Simulation summary

ωB97M(2)//PBE0-D3(BJ) gives the gas-phase reaction ScMe3 → ScMe2 + Me (remark: not checked against measurements) a BDE_298 of 281.5 kJ mol⁻¹.

harmonic transition-state theory on rev-vdW-DF2 predicts that the splitting of adsorbed CH₂NH into adsorbed CH₂N and one hydrogen adatom on the nitrogen-terminated (10-11) plane of epsilon-phase TaN (remark: this method missed its lab check on barriers) has a log₁₀ of the forward rate constant kf (s⁻¹) at 200 °C of -1.1, a log₁₀ of the forward rate constant kf (s⁻¹) at 300 °C of 1.4, a log₁₀ of the forward rate constant kf (s⁻¹) at 400 °C of 3.2, a log10 of the reverse reaction rate per site in s⁻¹ at unit coverages and 300 °C of -2.8 and a log10 of the reactive sticking coefficient at 300 °C of 0.0.

r²SCAN-D4/SMD//B3LYP-D4 with no outer waters gives C₃H₄N₂ binding to [Co(H₂O)₆]²⁺ in water (giving [Co(C₃H₄N₂)(H₂O)₅]²⁺ + H₂O) (ligand, in any protonation state: pyrazole) (remark: the same calculation in ωB97M-V/SMD missed its lab check; the method's mean absolute error on like measurements is 8.8 log units) a common logarithm of the equilibrium binding constant at 25 °C of 2.8.

optB88-vdW//rev-vdW-DF2 predicts that SiCl* on Si-terminated tetragonal WSi₂(112) (supercell area of 1.24 nm²) (remark: not checked against measurements; the surface itself rearranges; may be far too high, as forms that rebuild the surface were set aside) has an average formation energy per adsorbate at a coverage of 4.8 nm⁻², relative to gas-phase SiH₄, HCl and H₂ of -1.24 eV.